DFT results

Q: What does r2SCAN shifted to the HSE06 gap give for Al2 As2 O7 Rb2 in P3̄m1?
A: The onset of direct absorption at 1 per μm is 5.70 eV, the calculated onset above band gap is 0.04 eV, the onset of direct absorption at 10 per μm is 5.83 eV, the direct absorption at 589 nm is 0.00 per μm and the efficiency of an ideal solar cell 0.5 μm thick by direct absorption is 0.0 %.

Task: estimate the r2SCAN+rVV10 shifted to the HSE06 gap result for C₁₆H₂₈N₂NiO₈ in P1̄.
Answer: onset of direct absorption at 1 per μm 5.41 eV, calculated onset above band gap 1.18 eV, onset of direct absorption at 10 per μm 6.62 eV, direct absorption at 589 nm 0.00 per μm and efficiency of an ideal solar cell 0.5 μm thick by direct absorption 0.0 %

Q: What does r2SCAN shifted to the HSE06 gap+SOC give for UO₂Br₂·3H₂O in P2₁/c?
A: The onset of direct absorption at 1 per μm is 3.09 eV, the calculated onset above band gap is 0.02 eV, the onset of direct absorption at 10 per μm is 3.14 eV, the direct absorption at 589 nm is 0.00 per μm and the efficiency of an ideal solar cell 0.5 μm thick by direct absorption is 3.6 %.

Task: estimate the r2SCAN+rVV10 shifted to the HSE06 gap result for Al1 Cl4 Rb1 in Pnma.
Answer: onset of direct absorption at 1 per μm 7.18 eV, calculated onset above band gap 0.32 eV, onset of direct absorption at 10 per μm 7.87 eV, direct absorption at 589 nm 0.00 per μm and efficiency of an ideal solar cell 0.5 μm thick by direct absorption 0.0 %

Task: estimate the r2SCAN shifted to the HSE06 gap result for CaVF7 in P21/m.
Answer: onset of direct absorption at 1 per μm 4.57 eV, calculated onset above band gap 0.15 eV, onset of direct absorption at 10 per μm 4.86 eV, direct absorption at 589 nm 0.00 per μm and efficiency of an ideal solar cell 0.5 μm thick by direct absorption 0.0 %

Task: estimate the r2SCAN+rVV10 shifted to the HSE06 gap result for Cl6 K2 Sn1 Sr1 in R3.
Answer: onset of direct absorption at 1 per μm 4.66 eV, calculated onset above band gap 0.01 eV, onset of direct absorption at 10 per μm 4.83 eV, direct absorption at 589 nm 0.00 per μm and efficiency of an ideal solar cell 0.5 μm thick by direct absorption 0.0 %

Q: What does r2SCAN shifted to the HSE06 gap give for Ni1 Np3 O10 in P1̄?
A: The onset of direct absorption at 1 per μm is 3.11 eV, the calculated onset above band gap is 0.21 eV, the onset of direct absorption at 10 per μm is 3.20 eV, the direct absorption at 589 nm is 0.00 per μm and the efficiency of an ideal solar cell 0.5 μm thick by direct absorption is 4.2 %.

Q: What does r2SCAN shifted to the HSE06 gap give for F5 I1 K2 in P1̄?
A: The onset of direct absorption at 1 per μm is 4.74 eV, the calculated onset above band gap is 0.22 eV, the onset of direct absorption at 10 per μm is 4.82 eV, the direct absorption at 589 nm is 0.00 per μm and the efficiency of an ideal solar cell 0.5 μm thick by direct absorption is 0.0 %.

Task: estimate the r2SCAN+U shifted to the HSE06 gap result for Ge2 O7 Sr1 V1 in C2.
Answer: onset of direct absorption at 1 per μm 3.35 eV, calculated onset above band gap 0.07 eV, onset of direct absorption at 10 per μm 3.44 eV, direct absorption at 589 nm 0.00 per μm and efficiency of an ideal solar cell 0.5 μm thick by direct absorption 1.3 %

Task: estimate the r2SCAN+rVV10 shifted to the HSE06 gap result for Br4 Ge1 Li1 Rb1 in P2₁/m.
Answer: onset of direct absorption at 1 per μm 3.52 eV, calculated onset above band gap 0.00 eV, onset of direct absorption at 10 per μm 3.98 eV, direct absorption at 589 nm 0.00 per μm and efficiency of an ideal solar cell 0.5 μm thick by direct absorption 1.2 %

Task: estimate the r2SCAN shifted to the HSE06 gap result for Ag2 Al1 F5 in Immm.
Answer: onset of direct absorption at 1 per μm 4.40 eV, calculated onset above band gap 0.86 eV, onset of direct absorption at 10 per μm 5.44 eV, direct absorption at 589 nm 0.00 per μm and efficiency of an ideal solar cell 0.5 μm thick by direct absorption 0.1 %

Task: estimate the r2SCAN+U shifted to the HSE06 gap result for Rb3Mn2Cl2F5 in I4/mmm.
Answer: onset of direct absorption at 1 per μm 6.43 eV, calculated onset above band gap 0.82 eV, onset of direct absorption at 10 per μm 7.32 eV, direct absorption at 589 nm 0.00 per μm and efficiency of an ideal solar cell 0.5 μm thick by direct absorption 0.0 %

Q: What does r2SCAN+rVV10 shifted to the HSE06 gap give for In(NO₃)₃·5H₂O in C2/c?
A: The onset of direct absorption at 1 per μm is 5.79 eV, the calculated onset above band gap is 0.05 eV, the onset of direct absorption at 10 per μm is 6.65 eV, the direct absorption at 589 nm is 0.00 per μm and the efficiency of an ideal solar cell 0.5 μm thick by direct absorption is 0.0 %.

Q: What does r2SCAN+rVV10 shifted to the HSE06 gap give for SrPa2S6 in P-31m?
A: The onset of direct absorption at 1 per μm is 3.04 eV, the calculated onset above band gap is 0.12 eV, the onset of direct absorption at 10 per μm is 3.16 eV, the direct absorption at 589 nm is 0.00 per μm and the efficiency of an ideal solar cell 0.5 μm thick by direct absorption is 4.2 %.

Task: estimate the r2SCAN+rVV10 shifted to the HSE06 gap result for C26H24MnN6O2S2 in P-1.
Answer: onset of direct absorption at 1 per μm 4.45 eV, calculated onset above band gap 1.05 eV, onset of direct absorption at 10 per μm 4.75 eV, direct absorption at 589 nm 0.00 per μm and efficiency of an ideal solar cell 0.5 μm thick by direct absorption 0.2 %

Task: estimate the r2SCAN+U shifted to the HSE06 gap result for F5 Mg1 Mo1 in C2/c.
Answer: onset of direct absorption at 1 per μm 4.63 eV, calculated onset above band gap 0.67 eV, onset of direct absorption at 10 per μm 7.65 eV, direct absorption at 589 nm 0.00 per μm and efficiency of an ideal solar cell 0.5 μm thick by direct absorption 0.0 %

Task: estimate the r2SCAN shifted to the HSE06 gap+SOC result for At1 H1 O1 Ra2 in C2/m.
Answer: onset of direct absorption at 1 per μm 3.54 eV, calculated onset above band gap 0.07 eV, onset of direct absorption at 10 per μm 3.96 eV, direct absorption at 589 nm 0.00 per μm and efficiency of an ideal solar cell 0.5 μm thick by direct absorption 1.1 %

Q: What does r2SCAN+rVV10 shifted to the HSE06 gap give for C₁₂H₉ClN₂O in P1̄?
A: The onset of direct absorption at 1 per μm is 3.59 eV, the calculated onset above band gap is 0.05 eV, the onset of direct absorption at 10 per μm is 3.67 eV, the direct absorption at 589 nm is 0.00 per μm and the efficiency of an ideal solar cell 0.5 μm thick by direct absorption is 0.9 %.

Task: estimate the r2SCAN+rVV10 shifted to the HSE06 gap result for C₁₅H₁₀BrNO₂ in Cc.
Answer: onset of direct absorption at 1 per μm 3.84 eV, calculated onset above band gap 0.03 eV, onset of direct absorption at 10 per μm 3.89 eV, direct absorption at 589 nm 0.00 per μm and efficiency of an ideal solar cell 0.5 μm thick by direct absorption 0.2 %

Task: estimate the r2SCAN shifted to the HSE06 gap result for Li2BaSnS4 in I-42m.
Answer: onset of direct absorption at 1 per μm 4.09 eV, calculated onset above band gap 0.51 eV, onset of direct absorption at 10 per μm 4.27 eV, direct absorption at 589 nm 0.00 per μm and efficiency of an ideal solar cell 0.5 μm thick by direct absorption 0.0 %

Task: estimate the r2SCAN shifted to the HSE06 gap result for CaAl2Ge2O8 in P-3.
Answer: onset of direct absorption at 1 per μm 6.20 eV, calculated onset above band gap 0.54 eV, onset of direct absorption at 10 per μm 6.91 eV, direct absorption at 589 nm 0.00 per μm and efficiency of an ideal solar cell 0.5 μm thick by direct absorption 0.0 %

Q: What does r2SCAN+rVV10 shifted to the HSE06 gap give for AcSBr in P21/c?
A: The onset of direct absorption at 1 per μm is 4.21 eV, the calculated onset above band gap is 0.09 eV, the onset of direct absorption at 10 per μm is 4.67 eV, the direct absorption at 589 nm is 0.00 per μm and the efficiency of an ideal solar cell 0.5 μm thick by direct absorption is 0.0 %.

Q: What does r2SCAN shifted to the HSE06 gap+SOC give for Bi4 F13 Tl1 in I4̄?
A: The onset of direct absorption at 1 per μm is 4.75 eV, the calculated onset above band gap is 0.08 eV, the onset of direct absorption at 10 per μm is 5.78 eV, the direct absorption at 589 nm is 0.00 per μm and the efficiency of an ideal solar cell 0.5 μm thick by direct absorption is 0.0 %.

Q: What does r2SCAN shifted to the HSE06 gap give for FrSbO(OH)4 in P-1?
A: The onset of direct absorption at 1 per μm is 5.62 eV, the calculated onset above band gap is 0.38 eV, the onset of direct absorption at 10 per μm is 6.39 eV, the direct absorption at 589 nm is 0.00 per μm and the efficiency of an ideal solar cell 0.5 μm thick by direct absorption is 0.0 %.

Task: estimate the r2SCAN+U shifted to the HSE06 gap result for Ca1 Fe1 O12 P3 Ti1 in R3c.
Answer: onset of direct absorption at 1 per μm 4.25 eV, calculated onset above band gap 0.23 eV, onset of direct absorption at 10 per μm 4.36 eV, direct absorption at 589 nm 0.00 per μm and efficiency of an ideal solar cell 0.5 μm thick by direct absorption 0.0 %

Task: estimate the r2SCAN shifted to the HSE06 gap result for Cs1 F2 H4 N1 in Pnma.
Answer: onset of direct absorption at 1 per μm 8.02 eV, calculated onset above band gap 0.30 eV, onset of direct absorption at 10 per μm 8.81 eV, direct absorption at 589 nm 0.00 per μm and efficiency of an ideal solar cell 0.5 μm thick by direct absorption 0.0 %

Task: estimate the r2SCAN+rVV10 shifted to the HSE06 gap result for C₅H₅CuN₄ in Pca2₁.
Answer: onset of direct absorption at 1 per μm 3.07 eV, calculated onset above band gap 0.05 eV, onset of direct absorption at 10 per μm 3.16 eV, direct absorption at 589 nm 0.00 per μm and efficiency of an ideal solar cell 0.5 μm thick by direct absorption 3.7 %

Task: estimate the r2SCAN shifted to the HSE06 gap+SOC result for Br4 Cs1 Tl3 in Cmmm.
Answer: onset of direct absorption at 1 per μm 2.98 eV, calculated onset above band gap 0.06 eV, onset of direct absorption at 10 per μm 3.74 eV, direct absorption at 589 nm 0.00 per μm and efficiency of an ideal solar cell 0.5 μm thick by direct absorption 4.7 %

Q: What does r2SCAN+U shifted to the HSE06 gap give for Co1 O7 Rb4 Si2 in P1̄?
A: The onset of direct absorption at 1 per μm is 4.85 eV, the calculated onset above band gap is 1.15 eV, the onset of direct absorption at 10 per μm is 5.01 eV, the direct absorption at 589 nm is 0.00 per μm and the efficiency of an ideal solar cell 0.5 μm thick by direct absorption is 0.0 %.

Q: What does r2SCAN shifted to the HSE06 gap give for Ba2SrCaO4 in P2/m?
A: The onset of direct absorption at 1 per μm is 3.92 eV, the calculated onset above band gap is 0.17 eV, the onset of direct absorption at 10 per μm is 4.73 eV, the direct absorption at 589 nm is 0.00 per μm and the efficiency of an ideal solar cell 0.5 μm thick by direct absorption is 0.2 %.

Task: estimate the r2SCAN+rVV10 shifted to the HSE06 gap result for C7H6BFO3 in P-1.
Answer: onset of direct absorption at 1 per μm 3.90 eV, calculated onset above band gap 0.05 eV, onset of direct absorption at 10 per μm 4.11 eV, direct absorption at 589 nm 0.00 per μm and efficiency of an ideal solar cell 0.5 μm thick by direct absorption 0.1 %

Task: estimate the r2SCAN shifted to the HSE06 gap result for F4 K1 Tl1 in P3₁.
Answer: onset of direct absorption at 1 per μm 4.72 eV, calculated onset above band gap 0.36 eV, onset of direct absorption at 10 per μm 5.19 eV, direct absorption at 589 nm 0.00 per μm and efficiency of an ideal solar cell 0.5 μm thick by direct absorption 0.0 %